{"formula": "B₂F₇Na", "sg": "C2, No. 5", "xc": "r²SCAN", "formation energy [eV per atom]": -3.1}
{"formula": "Al₃Ni₂Y", "sg": "P6/mmm, No. 191", "xc": "PBE", "formation energy [eV per atom]": -0.6}
{"formula": "KNiO2", "sg": "C2/m", "xc": "r²SCAN+rVV10", "formation energy [eV per atom]": -1.3}
{"formula": "Ca₃Cl₂Fe₂O₅", "sg": "I4/mmm, No. 139", "xc": "r²SCAN+U", "formation energy [eV per atom]": -2.5}
{"formula": "lithium metaborate (LiBO₂)", "sg": "Cmc2₁, No. 36", "expt.": "LiBO2 (P21/c): formation enthalpy -1032.2 kJ/mol (298.15 K)", "xc": "HSE06", "formation energy [eV per atom]": -2.4}
{"formula": "orthorhombic barium iodide", "expt.": "formation enthalpy -602 kJ/mol (298 K)", "xc": "r²SCAN+rVV10", "formation energy [eV per atom]": -2.1}
{"formula": "V3O5", "sg": "P-1", "expt.": "V3O5 (P2/c): formation enthalpy -1933 kJ/mol (298 K)", "xc": "r²SCAN+U", "formation energy [eV per atom]": -2.5}
{"formula": "IrScY₂", "sg": "P2₁/c, No. 14", "xc": "PBE", "formation energy [eV per atom]": -0.6}
{"formula": "cesium strontium fluoride (CsSrF₃)", "sg": "Im3̄, No. 204", "xc": "r²SCAN", "formation energy [eV per atom]": -3.7}
{"formula": "monoclinic lithium carbonate", "expt.": "formation enthalpy -1215.9 kJ/mol (298 K)", "xc": "r²SCAN+rVV10", "formation energy [eV per atom]": -2.0}
{"formula": "TiVCl6", "sg": "R-3", "xc": "PBE", "formation energy [eV per atom]": -1.4}
{"formula": "CsF₅Ti", "sg": "C2/m, No. 12", "xc": "r²SCAN", "formation energy [eV per atom]": -3.6}
{"formula": "K₂O₂Rh", "sg": "Immm, No. 71", "xc": "HSE06", "formation energy [eV per atom]": -1.1}
{"formula": "PPtRb", "sg": "P6₃/mmc, No. 194", "xc": "r²SCAN+rVV10", "formation energy [eV per atom]": -0.6}
{"formula": "Rb₃Se₄V", "sg": "I4̄3m, No. 217", "xc": "r²SCAN+rVV10", "formation energy [eV per atom]": -1.2}
{"formula": "BiCSm₃", "sg": "Pm3̄m, No. 221", "case": "nonmagnetic calculation", "xc": "r²SCAN", "formation energy [eV per atom]": -0.6}